formula & symmetry & case & functional & remark & surface energy per unit area [J m⁻²] \\
\hline
PtAg$_{2}$Cu$_{3}$(11$\bar{2}$0) slab & R3m & 8.1 Å film & HISS & doubtful: it includes the strain energy of another functional's geometry & 1.33 \\
Pt$_{4}$Au$_{5}$(110) slab & I4/mmm & 18.1 Å film & EAM (force field) & - & 1.25 \\
InAl$_{5}$As$_{6}$(100) slab & C2 & 6.1 Å film & r2SCAN meta-GGA & - & 0.88 \\
Ta$_{6}$Mo(10$\bar{1}$0) slab & R$\bar{3}$ & 10.5 Å film & r2SCAN meta-GGA & - & 2.86 \\
CaSn$_{2}$Se$_{3}$(010) slab & C2/m & 19.0 Å film & HISS & doubtful: it includes the strain energy of another functional's geometry & 0.41 \\
SnHgS$_{2}$(100) slab & P$\bar{1}$ & 11.2 Å film & HISS & doubtful: it includes the strain energy of another functional's geometry & 0.15 \\
BaHgAsF(100) slab & P4/nmm & 6.7 Å film & HSE06 hybrid DFT & doubtful: it includes the strain energy of another functional's geometry & 0.48 \\
CuInTe$_{2}$ (copper indium telluride) & Pmn2$_{1}$ & (100) surface plane, 6.6 Å film & r²SCAN+SOC & doubtful: it includes the strain energy of another functional's geometry & 0.31 \\
Zr$_{2}$AgAl$_{2}$(100) slab & P4/mbm & 6.6 Å film & SevenNet-l3i5 (machine-learned potential) & - & 1.35 \\
Sr$_{2}$VN$_{3}$(001) slab & C2/c & 6.1 Å film & HSE06 hybrid DFT & - & 0.97 \\
Cs$_{2}$MoOCl$_{5}$(100) slab & I4mm & 14.3 Å film & r2SCAN meta-GGA & - & 0.12 \\
CuZnAs(0001) slab & P$\bar{3}$m1 & 14.4 Å film & DFT (PBEsol) & - & 0.55 \\
Ba$_{4}$As$_{2}$O(100) slab & I4mm & 12.6 Å film & SCAN+rVV10 & doubtful: it includes the strain energy of another functional's geometry & 0.69 \\
SrCF(010) slab & C2/m & 6.1 Å film & DFT-LDA & - & 0.92 \\
PtNi2CuAl2 & P4mm & (110) surface, 6.2 Å film & WC & doubtful: it includes the strain energy of another functional's geometry & 1.87 \\
TlIn$_{4}$I$_{5}$(100) slab & Immm & 7.2 Å film & HSE06 hybrid DFT & - & 0.14 \\
ordered Ga$_{0.6}$Al$_{0.4}$As(100) slab & I$\bar{4}$m2 & 8.0 Å film & DFT-LDA & doubtful: it includes the strain energy of another functional's geometry & 0.85 \\
HgZnO2 & I-42d & (110) surface, 7.0 Å film & vdW-DF3-opt1 & doubtful: it includes the strain energy of another functional's geometry & 0.64 \\
BaCuCrTe3 & P21/m & (010) surface, 6.3 Å film & r2SCAN meta-GGA & - & 0.52 \\
CaMgAuIn(010) slab & Cmc2$_{1}$ & 5.2 Å film & DFT (PBEsol) & - & 0.84 \\
Hg2Zn3Se5 & Imm2 & (100) surface, 4.1 Å film & HSE06 hybrid DFT & - & 0.19 \\
SrYPt$_{2}$P$_{2}$(11$\bar{2}$0) slab & P$\bar{3}$m1 & 4.1 Å film & HISS & doubtful: it includes the strain energy of another functional's geometry & 1.31 \\
InTeS(110) slab & Cmcm & 11.3 Å film & HSE06 hybrid DFT & doubtful: it includes the strain energy of another functional's geometry & 0.47 \\
Y$_{2}$ZnIn(110) slab & P4/mmm & 5.1 Å film & PET-MAD-S 1.6 (machine-learned potential) & - & 1.09 \\